{"formula": "W(CO)6 adsorbed on α-quartz SiO2(0001) with 9.7 geminal silanols per nm²", "case": "coverage 0.70 per nm², intact", "xc": "rev-vdW-DF2//r2SCAN+rVV10", "remark": "the same calculation in r2SCAN+rVV10 missed its lab check", "adsorption energy (negative if bound) [eV]": -0.44}
{"formula": "single Mo adatom on Ru(0001) with Si in a quarter of its top layer", "xc": "GGA-PBEsol", "remark": "the added element's arrangement is assumed", "distance to the nearest Ru atom (at the easiest hop's saddle) [Å]": 2.25, "height above the clean surface's outermost atom (at the easiest hop's saddle) [Å]": 1.66, "Bader charge (at the easiest hop's saddle) [e]": 0.46, "magnitude of its Hirshfeld spin moment (at the easiest hop's saddle) [μB]": 0.00}
{"formula": "amorphous InGaZnO4 with a low mass density of 5.24 g cm⁻³", "case": "O atom (bonded to 2 In, 1 Ga and 1 Zn; 3.17 Å from the defect) (the higher in coupling of 2 such) at an O vacancy (charge +2; the missing O was bonded to 2 Ga and 1 Zn; nearest metals Zn at 2.3 Å, Ga at 2.5 Å, Ga at 2.7 Å, In at 3.3 Å and Ga at 3.8 Å)", "xc": "LAK on r2SCAN geometries", "remark": "such values missed their lab check; a learned potential made the glass; includes a lasting rearrangement of the glass", "quadrupole coupling C_Q of ¹⁷O [MHz]": 2.13}
{"formula": "tBuOH adsorbed on hydroxylated monoclinic HfO2(-111), with 2.3 terminal OH and 2.3 bridging OH per nm²", "case": "molecularly adsorbed at 0.76 per nm²", "xc": "RPBE-D3//r2SCAN+rVV10", "remark": "not checked against measurements", "adsorption energy (negative if bound) [eV]": -1.16}
{"formula": "Al at the Σ11 (113)[1-10] symmetric tilt grain boundary in bcc Mo", "case": "substituting for Mo, 1.01 solute atoms per nm²", "xc": "PBEsol + Landauer transport", "remark": "the same calculation in r2SCAN missed its lab check on pure metals' clean boundaries; may not be converged", "specific resistance added to the clean boundary's [fΩ m²]": 0.035, "specific resistance [fΩ m²]": 0.852, "mean electron reflection probability [%]": 51.8, "Landauer conductance per area [×10¹⁵ S/m²]": 0.6079}
{"formula": "monoclinic ZrO2", "sg": "P21/c", "case": "F on O's site next to interstitial F, in its lowest form at each charge", "xc": "HSE06 hybrid DFT", "remark": "the supercell may bias an open shell's anisotropy; not checked against measurements", "change in formation energy at a hydrostatic volume change of -1.5% (charge +1, Fermi level at the valence band top) [meV]": 66, "change in formation energy at a hydrostatic volume change of +1.5% (charge +1, Fermi level at the valence band top) [meV]": -69, "change in formation energy at -2% biaxial strain in the (001) plane (charge +1, Fermi level at the valence band top) [meV]": -85, "change in formation energy at +2% biaxial strain in the (001) plane (charge +1, Fermi level at the valence band top) [meV]": 39, "change in formation energy at -1% strain under uniaxial stress along [100] (charge +1, Fermi level at the valence band top) [meV]": -25, "change in formation energy at +1% strain under uniaxial stress along [100] (charge +1, Fermi level at the valence band top) [meV]": 23}
{"formula": "amorphous In-Ga-Zn oxide (In:Ga:Zn = 1:2:1)", "case": "O atom (neighbours Ga at 1.84 Å (which has 4 O), Ga at 1.86 Å (4 O), Zn at 1.89 Å (4 O); 2.48 Å from the defect) at an O vacancy (charge +2; the missing O was bonded to 3 Ga; nearest metals Ga at 2.5 Å, Ga at 2.7 Å, Ga at 3.3 Å, Zn at 3.3 Å and Zn at 3.4 Å)", "xc": "HSE06 on r2SCAN geometries", "remark": "such values missed their lab check; a learned potential made the glass; includes a lasting rearrangement of the glass", "quadrupole coupling C_Q of ¹⁷O [MHz]": 5.80, "field-gradient asymmetry η": 0.27}
{"formula": "H-covered Si(110)", "case": "reaction SiHCl(g) + H* → SiH2Cl* (insertion in a surface bond) at a surface Si atom, 1.25 nm² cell", "xc": "ωB97M-V//r2SCAN+rVV10 with a CCSD(T) cluster correction", "remark": "not checked against measurements", "adsorption energy before reaction (negative if bound) [eV]": -0.53, "reaction energy (from the separated reactants to the product) [eV]": -2.29}
{"formula": "interstitial N2 in a-InGaZnO with In:Ga:Zn = 3:1:1", "case": "averaged over sites adjacent to voids, EF at the CBM, relative to N2 gas", "xc": "HSE06 hybrid DFT", "remark": "a learned potential made the glass; not checked against measurements; without dispersion", "formation energy (charge 0) [eV]": 1.22}
{"formula": "bare Cu(111)", "case": "reaction AlMe2(OiPr) → C5H12AlO* + H* (by C-H scission; AlMe2(OiPr) = isopropoxodimethylaluminium) at a full inhibitor layer of acetylacetone (enol) (bound by Hacac → C5H7O2* + ½ H2; 2.7 per nm²), 1.48 nm² cell, gas at 10 Pa", "xc": "transition-state theory on rev-vdW-DF2//r2SCAN+rVV10", "remark": "not checked against measurements; the inhibitors move aside, over an unknown barrier; with estimated vibrations", "log10 of the rate constant of the reaction from the adsorbed state in s⁻¹ (250 °C)": -7.4}
{"formula": "amorphous indium zinc oxide (In:Zn = 5:1 in atomic ratio) with interstitial chlorine", "case": "at a site where it rests at charge -1 as a chloride ion, with Cl bonded to In at 2.48 Å, Zn at 2.78 Å, In at 2.83 Å, Fermi level at the conduction band minimum, against ½Cl2", "xc": "DD-PBE0", "remark": "a learned potential made the glass; not checked against measurements; one site in one model", "formation energy (charge -1) [eV]": -1.38}
{"formula": "β-Si3N4(0001) (6.0 NH2/nm², 6.0 NH/nm²)", "case": "Cl atom (no bond to the surface; accepting 5 H bonds from N) of reacted HCl (split into Cl (with no bond to the surface) and H (on N)), surface coverage 0.67 nm⁻²", "xc": "r2SCAN on r2SCAN+rVV10 geometries", "remark": "other products may be lower", "Bader charge of Cl (ground state) [e]": -0.78, "Bader charge of Cl (with the core hole, counting its charge) [e]": 0.02, "adsorbate's gain of Bader electrons with the core hole (which overstates the charge transfer)": 0.20}
{"formula": "elementary step CNH2* → CNH* + H* on β-Mo2N(001) (Mo/N termination)", "xc": "rev-vdW-DF2", "N-H distance in the transition state (breaking bond) [Å]": 1.52, "magnitude of the transition state's imaginary frequency (rigid slab) [cm-1]": 1108, "net Bader charge on the adsorbate in the transition state [e]": -1.06, "zero-point correction to the forward barrier [eV]": -0.20}
{"formula": "orthorhombic Pca21 ZrO2 in which Y atoms clustered next to one another take 12.5% of the metal sites and 3.12% of the O atoms are removed to balance the charge", "case": "mechanically free, Zr28Y4O62 cell, lowest of the unconstrained pathways found for reversing the polarization of 32 formula units", "xc": "HSE06 on r2SCAN+rVV10 geometries", "remark": "the polar phase is strongly distorted", "calculated band gap (at the transition state) [eV]": 5.01}
{"formula": "free-standing (100)-cut slab of Pbca TiO2 (brookite) containing 6 layers of metal atoms", "case": "bare slab, Miller indices for a 9.2 × 5.4 × 5.1 Å cell", "xc": "HSE06 on r2SCAN+rVV10 geometries", "remark": "not checked against measurements; these methods wrongly put other TiO2 phases below rutile", "energy relative to the bulk rutile (P42/mnm) phase [meV per cation]": 243.5, "energy of the crystal that it was cut from relative to the bulk rutile (P42/mnm) phase [meV per cation]": -41.7}
{"formula": "amorphous indium-gallium oxide (1:1 In:Ga)", "case": "O atom (bonded to 2 In and 1 Ga; 3.29 Å from the defect) at an O vacancy (charge 0; the missing O was bonded to 2 In and 1 Ga; nearest metals Ga at 1.7 Å, In at 1.9 Å, In at 2.0 Å, Ga at 3.7 Å and In at 3.7 Å)", "xc": "r2SCAN meta-GGA", "remark": "such values missed their lab check; a learned potential made the glass; the structure isn't a minimum in HSE06", "quadrupole coupling C_Q of ¹⁷O [MHz]": 4.85, "field-gradient asymmetry η": 0.67}
{"formula": "EI fragmentation pathway PtBr + e⁻ → Pt⁺ + Br + 2e⁻ (gas phase)", "xc": "CCSD(T)//ωB97X-D3(BJ)", "remark": "not checked against measurements; includes a large, rough spin-orbit shift", "thermochemical threshold energy at 0 K [eV]": 11.70}
{"formula": "a-InGaZnO (In:Ga:Zn = 3:1:2)", "case": "Ga atom (bonded to 4 O; to 5 O without the defect; 3.07 Å from the defect) at an O vacancy holding two H (charge 0; as two H on metals; the missing O was bonded to 2 In and 1 Ga; nearest metals In at 1.8 Å, Ga at 2.1 Å, In at 2.4 Å, Ga at 3.1 Å and Zn at 3.4 Å)", "xc": "r2SCAN meta-GGA", "remark": "not checked against measurements; a learned potential made the glass; includes a lasting rearrangement of the glass; with the core hole its sign may differ", "initial-state Ga 1s binding-energy shift (relative to its element's mean in the defect-free film) [eV]": 0.41, "initial-state Ga 1s binding-energy shift (relative to the same atom without the defect) [eV]": 0.10}
{"formula": "hydrogen-terminated 4H-SiC(000-1) surface", "case": "reaction Al(CH3)3(g) + H* → Al(CH3)2* + CH4(g) (exchange with a surface group; the two bonds swap partners) at a surface C atom, A_cell = 0.98 nm²", "xc": "r2SCAN+rVV10", "remark": "its k-points omit Γ, so the gap may be too wide", "lowest unoccupied level of the slab (after the step, with any gaseous product gone, relative to vacuum) [eV]": -1.22}